First-principles data

Mg2BN2Cl (P-6m2), temperature: 300 / DFT-HSE06 / HSE06 κph(300 K) along the crystallographic c axis from the Peierls–Boltzmann equation: 5.47 W/(m·K)
Pb2TiO6 (P42/mnm), temperature: 300 / DFT-HSE06 / HSE06 κph(300 K) along the crystallographic c axis from the Peierls–Boltzmann equation: 6.26 W/(m·K)